Formula	Space group	Case	Theory	Remark	Result
SnS-type SnGeSeTe monolayer with Ge and Se on top and Sn and Te on the bottom	-	uniform polarization reversal at fixed lattice, at the transition state	r²SCAN+rVV10	not checked against measurements	r(Sn–Se) at the 5-coordinate Sn site 2.64 Å; shortest tin–tellurium distance for 5-coordinate tin 3.12 Å; maximum Sn-Te distance for Sn with 5 neighbors 3.21 Å; r(Ge–Te) at the 5-coordinate Ge site 2.70 Å; shortest germanium–selenium distance for 5-coordinate germanium 2.81 Å; maximum Ge-Se distance for Ge with 5 neighbors 3.57 Å
a-In-Zn-O (cation ratio In:Zn = 1:2)	-	mean spectrum of 8 random O atoms, defect-free, quenched sample 7, 1 eV broadening, energy scale calibrated to ZnO's measured peak	LAK with a full core hole on r²SCAN geometries	not checked against measurements; a learned potential made the glass	O K-edge absorption intensity at the top of peak 1 of 2 (as a cross section) 0.91 Mb; O K-edge XANES peak height (absolute cross section, 2nd of 2 peaks) 0.76 Mb
amorphous In-Ga-Zn oxide (In:Ga:Zn = 2:3:1)	-	Zn atom (bonded to 4 O at 1.90 to 1.97 Å), defect-free, quenched sample 3	LAK on r²SCAN geometries	such values missed their lab check; a learned potential made the glass	electric quadrupole interaction constant C_Q(⁶⁷Zn) 24.4 MHz
C	Fd-3m	Mg on C's site next to Si on C's site, charge +1, spin 1/2, about Cs symmetry, nucleus: Mg with 9 C at 1.82 to 2.12 Å and 1 Si at 2.23 Å, part of the defect, 1.85 Å from the atom with the most spin	r²SCAN on HSE06 geometries	probably depends on the cell's size; the isotropic part lacks core polarization	²⁵Mg isotropic hyperfine coupling constant 0.10 MHz; axial component b of the ²⁵Mg hyperfine tensor (A$_{∥}$ = A$_{iso}$ + 2b) -1.54 MHz
the reaction MoO2I2* → MoO2I* + I* on Mo(110) precovered with 5.3 I per nm²	-	1.12 nm² cell	r²SCAN+rVV10//rev-vdW-DF2	the same calculation in rev-vdW-DF2 missed its lab check on clean surfaces' barriers; the layer rearranges into a higher form than its reference, and a lower one may exist; no saddle, and the path may rise further	peak energy of the proposed reaction pathway with respect to the adsorbed reactant 0.64 eV; peak energy of the proposed reaction pathway with respect to the gaseous reactant -3.06 eV
the reaction Ni(dmap)2* → Ni(CH3N(CH3)CHCH(CH3)O)(dmap)* + H* on Ni/Si-terminated NiSi(111)	-	dmap: 1-dimethylamino-2-propoxide	RPBE//rev-vdW-DF2	the barrier may be far too high, as the path may not begin at the reactant's lowest pose	energy barrier for the surface reaction from the adsorbed initial state 2.57 eV; transition-state energy referenced to the vapor-phase reactant -0.16 eV
V_C near the interface of SiO$_{2}$ on polar 4H-SiC surfaces (interface model 3)	-	1.2 Å into the 4H-SiC from interface 1, the Si face, (0001), of 4H-SiC against SiO2, at a site bonded to 4 Si	HSE06	one site in one model; the defect moves or rebonds away from this site	total spin moment in charge state +1 1 Bohr magnetons; shortest Si-Si distance across the vacancy in charge state +1 3.24 Å; highest Hirshfeld atomic spin density, on Si, q = +1 0.43 Bohr magnetons
VN	P$\bar{6}$m2, No. 187	Ir interstitial defect ($\mathrm{Ir_{i}}$)	r2SCAN	not checked against measurements; it pushes an atom of N off its site	solution energy of Ir relative to bulk Ir 13.53 eV
α-quartz SiO$_{2}$	-	K-B pair ($\mathrm{K_{i}}$–$\mathrm{B_{Si}}$), charge +1, spin 1/2, about C1 symmetry, nucleus: K with 7 O at 2.44 to 2.93 Å, part of the defect, 2.44 Å from the atom with the most spin	PBEsol on HSE06 geometries	the isotropic part lacks core polarization	³⁹K isotropic hyperfine parameter a -1.44 MHz; b for ³⁹K (A∥ = a + 2b) 0.11 MHz
Ge	-	substitutional Cd (CdGe), at the measured lattice, charge 0, spin 1, about C3v symmetry, nucleus: Ge with 3 Ge at 2.41 to 2.44 Å and 1 Cd at 2.57 Å, with the most spin, mean of 3 alike	HSE06	probably depends on the cell's size; sensitive to the k-mesh; the isotropic part lacks core polarization	a$_{iso}$(⁷³Ge) -10.3 MHz; uniaxial part (A∥ − A$_{iso}$)/2 of the Ge-73 hyperfine tensor -5.17 MHz
gas-phase formation of RuCl3I and AlClI2 from RuCl4 and AlI3 via ligand exchange	-	-	PBE0-D3(BJ)//ωB97X-D3(BJ)	not checked against measurements; a ground state's spin is unsure	molar reaction enthalpy Δ$_{r}$H at T = 298 K -47.3 kJ mol⁻¹
Ru(0001), with a quarter layer of O in hcp hollows (2×2)	-	C atom (in C7H9Ru; bonded to 3 H and C) of the adsorbed product of the step Ru(EtCp)2 → Ru(EtCp)* + EtCp*, coverage 0.99 per nm²	PBEsol ΔSCF on r²SCAN+rVV10 geometries	not checked against measurements; the product may have lower forms	core-level C 1s binding-energy shift (relative to C bonded to 3 H and C in gaseous Ru(EtCp)2, after adding the adsorbate-free surface's work function) -0.16 eV
the gas-phase ligand exchange TaF5 + In(CH3)3 → Ta(CH3)F4 + In(CH3)2F	-	-	PW6B95-D3(BJ)//ωB97X-D3(BJ)	not checked against measurements	298 K enthalpy of the transition structure for elementary step 2 of 2 on the singlet PES relative to infinitely separated reactants -61.6 kJ mol⁻¹
3C-SiC	F-43m	N on C's site next to a vacancy of Si, 3C polytype, charge -1, C3v symmetry, atom: the defect's N, with 3 Si as neighbours	PBEsol at r²SCAN's lattice	-	Einstein wavenumber ν̃_E in the stiffest direction with the remaining atoms held fixed 734 cm^-1
a-In–Ga–Zn–O with cation ratio In:Ga:Zn = 3:1:1	-	Ga atom (neighbours O at 1.88, 1.96, 1.96 and 2.01 Å; H at 1.66 Å; nearest metal In at 2.95 Å; 1.66 Å from the defect) at an O vacancy with one H 2.8 Å away (charge -1; as H on metal; the missing O was bonded to 3 In and 1 Ga; the metals nearest to the vacant site are Ga at 1.4 Å, In at 2.0 Å, In at 2.5 Å, In at 3.6 Å and Ga at 3.9 Å)	r2SCAN	such values missed their lab check; a learned potential made the glass; metals trap two of the electrons, and in HSE06 such forms are almost never as stable as charge +1	NQCC C_Q for Ga-71 14.2 MHz; η (EFG) 0.30
wurtzite CdS (P6₃mc) containing 1.2×10²¹ cm⁻³ of Al on the Cd site (6.25% substitution)	-	periodic array of neutral dopants, at the undoped r2SCAN+rVV10 lattice, no spin-orbit coupling	r2SCAN	not checked against measurements	band velocity at the Fermi surface normalized to the undoped band's (corrected for the dopant array's band folding) 0.98; band-unfolding weight on the Fermi surface 93 %; relative Al weight in the band's Fermi-surface states 2.8 %; projected weight of the undoped band on the atom to be replaced, at the Fermi surface 2.9 %